Co-Pd-Ni-Sn compound CoPd4NiSn2 (Amm2, #38), keeping the AuPd4NiSn2 lattice by PBEsol → magnetic moment 0.18 μB per atom
BiSbTe3 (R3m, #160) by optB86b-vdW (remark: doubtful: it includes the strain energy of another functional's geometry) → formation energy -0.17 eV per atom